Simulation summary

magnesium metagermanate (C2/m, no. 12), point defect In_{Ge}, doped with 25% indium
functional: PBE+D3(BJ)
net spin magnetic moment per cell: 1 Bohr magnetons
largest local magnetic moment (spin contribution): 0.349 Bohr magnetons

Al₂SeS (R3m, no. 160), point defect Fe_{Al} (site 2 of 4), doped with 6.25% iron
functional: PBE+D3(BJ)
remark: doubtful: the moment doesn't fit the electron count, so bands are partly filled on this k-mesh
net spin magnetic moment per cell: 3.171 Bohr magnetons
largest local magnetic moment (spin contribution): 2.793 Bohr magnetons

TaLaBa₂O₆ (R3̄, no. 148), point defect Hf_{Ta}, 1 of 4 replaced
functional: DFT-PBEsol
net spin magnetic moment per cell: 1 Bohr magnetons
largest local magnetic moment (spin contribution): 0.124 Bohr magnetons

Al₂GaP₃ (P3m1, no. 156), point defect Si_{P} (next to 1 Al and 3 Ga), doped with 16.7% silicon
functional: WC
remark: doubtful
net spin magnetic moment per cell: 0.306 Bohr magnetons
largest local magnetic moment (spin contribution): 0.094 Bohr magnetons

H2CuSO5 (P-1), N substituting for O (site 2 of 5), 10% N
functional: PBE+D3(BJ)
remark: doubtful
net spin magnetic moment per cell: 1 Bohr magnetons
largest local magnetic moment (spin contribution): 0.631 Bohr magnetons

manganese titanate-II, point defect Cr_{Mn}, 1 of 8 replaced
functional: TPSS
net spin magnetic moment per cell: 0.998 Bohr magnetons
largest local magnetic moment (spin contribution): 4.183 Bohr magnetons

Al₂Ga₂PAs₃ (P3m1, no. 156), point defect Te_{As} (next to 3 Al and 1 Ga), doped with 16.7% tellurium
functional: r2SCAN+D3(BJ)
remark: doubtful: the moment doesn't fit the electron count, so bands are partly filled on this k-mesh
net spin magnetic moment per cell: 0.684 Bohr magnetons
largest local magnetic moment (spin contribution): 0.157 Bohr magnetons

lead(II) oxide, point defect Al_{Pb} in a sheet, doped with 25% aluminum
functional: WC
net spin magnetic moment per cell: 1 Bohr magnetons
largest local magnetic moment (spin contribution): 0.571 Bohr magnetons

ZnSnO3 (R32), Al substituting for Sn, 1 in 8
functional: DFT-PBE
remark: doubtful: the moment doesn't fit the electron count, so bands are partly filled on this k-mesh
net spin magnetic moment per cell: 0.890 Bohr magnetons
largest local magnetic moment (spin contribution): 0.075 Bohr magnetons

manganese sulfide (R3̄m, no. 166), point defect P_{S}, 1 of 14 replaced
functional: DFT-PBEsol
remark: doubtful
net spin magnetic moment per cell: 0.005 Bohr magnetons
largest local magnetic moment (spin contribution): 3.991 Bohr magnetons

O3-type NaCrS2 (R-3m), P substituting for S, 7.14% P
functional: DFT-PBEsol
net spin magnetic moment per cell: 20 Bohr magnetons
largest local magnetic moment (spin contribution): 2.864 Bohr magnetons

post-perovskite calcium iridate, neutral point defect v_{O} (4-fold site), 30-atom supercell
functional: DFT-PBE
remark: doubtful
net spin magnetic moment per cell: 2.436 Bohr magnetons

ZrHfGe₂O₈ (C2, no. 5), neutral point defect Fᵢ, 24-atom supercell
functional: DFT-r2SCAN
net spin magnetic moment per cell: 1 Bohr magnetons
largest local magnetic moment (spin contribution): 0.262 Bohr magnetons

willemite-II Si3N4 (I-43d), neutral Si vacancy, 28-atom cell
functional: DFT-r2SCAN
net spin magnetic moment per cell: 4 Bohr magnetons
largest local magnetic moment (spin contribution): 0.519 Bohr magnetons

In₃Sc₂Y₃N₈ (Pm, no. 6), point defect Ti_{Sc} (site 2 of 2), 1 of 4 replaced
functional: DFT-PBE
remark: doubtful: the moment doesn't fit the electron count, so bands are partly filled on this k-mesh
net spin magnetic moment per cell: 0.572 Bohr magnetons
largest local magnetic moment (spin contribution): 0.094 Bohr magnetons

Ga3AlP4 (P-4m2), Si substituting for P (next to 4 Ga), 1 in 16
functional: PBE+D3
remark: doubtful
net spin magnetic moment per cell: 0.004 Bohr magnetons
largest local magnetic moment (spin contribution): 0.001 Bohr magnetons

AlInPAs (R3m, no. 160), neutral point defect v_{In}, 28-atom supercell
functional: PBEsol+D3
remark: doubtful: the moment doesn't fit the electron count, so bands are partly filled on this k-mesh
net spin magnetic moment per cell: 0.809 Bohr magnetons
largest local magnetic moment (spin contribution): 0.175 Bohr magnetons

TiSiC₂ (Cm, no. 8), point defect Sb_{Si} (site 4 of 5), doped with 10% antimony
functional: DFT-r2SCAN
net spin magnetic moment per cell: 1 Bohr magnetons
largest local magnetic moment (spin contribution): 0.128 Bohr magnetons

In₃BAs₄ (Pm, no. 6), point defect Fe_{In} (site 2 of 3), doped with 16.7% iron
functional: DFT (LDA)
remark: doubtful: the moment doesn't fit the electron count, so bands are partly filled on this k-mesh
net spin magnetic moment per cell: 3.569 Bohr magnetons
largest local magnetic moment (spin contribution): 2.800 Bohr magnetons

InBNP (P3m1), Sn substituting for P, 11.1% Sn
functional: DFT-PBEsol
remark: doubtful
net spin magnetic moment per cell: 0.138 Bohr magnetons
largest local magnetic moment (spin contribution): 0.021 Bohr magnetons

Pb3ZrTi2O9 (Pmm2), N substituting for O (site 2 of 6), 5.56% N
functional: DFT-PBEsol
remark: doubtful: the moment doesn't fit the electron count, so bands are partly filled on this k-mesh
net spin magnetic moment per cell: 0.815 Bohr magnetons
largest local magnetic moment (spin contribution): 0.348 Bohr magnetons

T2-Al₂MgC₂ (P3̄m1, no. 164), point defect Ag_{Mg}, 1 of 9 replaced
functional: DFT (LDA)
remark: doubtful
net spin magnetic moment per cell: 0.978 Bohr magnetons
largest local magnetic moment (spin contribution): 0.159 Bohr magnetons

indium nitride (F4̄3m, no. 216), neutral point defect Nᵢ, 32-atom supercell
functional: DFT-PBEsol
remark: doubtful: the moment doesn't fit the electron count, so bands are partly filled on this k-mesh
net spin magnetic moment per cell: 1.963 Bohr magnetons
largest local magnetic moment (spin contribution): 0.283 Bohr magnetons

beta-lithium phosphate, neutral point defect v_{P}, 32-atom supercell
functional: rSCAN
net spin magnetic moment per cell: 5 Bohr magnetons
largest local magnetic moment (spin contribution): 1.202 Bohr magnetons

Mo₂SSe₃ (P6̄m2, no. 187), point defect I_{Se} (site 1 of 3), doped with 16.7% iodine
functional: PBE+D3(BJ)
remark: doubtful
net spin magnetic moment per cell: 0.122 Bohr magnetons
largest local magnetic moment (spin contribution): 0.088 Bohr magnetons

GaAl₂InO₆ (R3, no. 146), point defect Mg_{In}, 1 of 4 replaced
functional: DFT-PBE
remark: doubtful: the moment doesn't fit the electron count, so bands are partly filled on this k-mesh
net spin magnetic moment per cell: 0.552 Bohr magnetons
largest local magnetic moment (spin contribution): 0.041 Bohr magnetons

Nb₂SrBa₃O₉ (P3̄m1, no. 164), point defect La_{Ba} (12-fold site), 1 of 6 replaced
functional: DFT-r2SCAN
remark: doubtful
net spin magnetic moment per cell: 0.500 Bohr magnetons
largest local magnetic moment (spin contribution): 0.096 Bohr magnetons

HfFe₂BaO₆ (R3, no. 146), point defect Co_{Fe} (6-fold site), 1 of 6 replaced
functional: RPBE
net spin magnetic moment per cell: 1 Bohr magnetons
largest local magnetic moment (spin contribution): 3.853 Bohr magnetons

WSeTe, neutral point defect W_{Te} in a sheet, supercell of 36 atoms at an in-plane biaxial strain of +1.2%
functional: r2SCAN+rVV10
net spin magnetic moment per cell: 2 Bohr magnetons
largest local magnetic moment (spin contribution): 1.171 Bohr magnetons

InGdN₂ (R3̄m, no. 166), neutral point defect v_{N}, 28-atom supercell
functional: DFT-PBE
remark: doubtful
net spin magnetic moment per cell: 48.44 Bohr magnetons
largest local magnetic moment (spin contribution): 6.741 Bohr magnetons

ReIrLi₂O₆ (R3̄, no. 148), point defect Zn_{Li}, doped with 12.5% zinc
functional: DFT-PBE
remark: doubtful
net spin magnetic moment per cell: 0.298 Bohr magnetons
largest local magnetic moment (spin contribution): 0.026 Bohr magnetons

antifluorite sodium telluride, neutral point defect v_{Na}, 24-atom supercell
functional: DFT-PBE
net spin magnetic moment per cell: 0.999 Bohr magnetons
largest local magnetic moment (spin contribution): 0.105 Bohr magnetons